Computed values

[r²SCAN molecular dynamics] HfO2, Hf PKA, monoclinic baddeleyite structure, axes a < b < c, β = 99°, bonded to 7 O, 192-atom cell at 0 K, kicked along [1 0.27 -0.19], 39° from pointing at a bonded neighbour, on a line that passes 0.9 Å from the O atom 4.3 Å ahead (remark: this method missed its lab check in oxides; may be off, as a trajectory didn't conserve energy well; the damage lies in a narrow window, as a stronger kick left none): threshold displacement energy for any permanent damage = 11.4 eV
[r²SCAN+rVV10] glassy SiO2, one Ar atom, at one cell's bottleneck, in a ring of 9 Si and 9 O atoms, centred 2.57 Å from the nearest atom of the undisturbed glass, closest contact Ar to O 2.78 Å (remark: a learned potential made the glass): jump length across the barrier = 3.6 Å, max. net displacement of a matrix atom in the diffusion jump = 0.2 Å, activation energy for that single hop out of the shallower well (coarser computational settings) = 0.14 eV, ETS − E(deeper site) for that single hop at coarser settings = 0.36 eV
[DFT (r2SCAN)] Al segregated at the Σ9 (114)[1-10] symmetric tilt grain boundary in fcc Rh, one solute atom per 1.23 nm² (remark: this method missed its lab check): E_seg,min (from a bulk Rh substitutional site, negative if bound) = -0.18 eV
[LAK on r²SCAN geometries] amorphous multicomponent oxide with In, Ga and Zn cations in a mole ratio of 1:3:6, Zn atom (bonded to 4 O; 3.96 Å from the defect) at interstitial H (charge +1; as a hydroxyl; nearest metals Zn at 2.5 Å, In at 2.5 Å, Zn at 2.8 Å, In at 2.8 Å and Zn at 2.8 Å) (remark: such values missed their lab check; a learned potential made the glass): ⁶⁷Zn quadrupolar coupling constant C_Q = 23.6 MHz